Calculated properties

CoSi2 in Fm-3m, randomly placed Pt atoms on Co sites, 2.9 per 100 lattice sites, or 9% of the Co sites, atoms at rest, averaged over directions; LDA + Kubo-Greenwood on PBEsol geometries (remark: the extrapolation to zero broadening is over 20% unsure); residual resistivity ρ0 4.7 micro-ohm cm; specific residual resistivity of the defects ρ0/c 1.6 μΩ cm per % of sites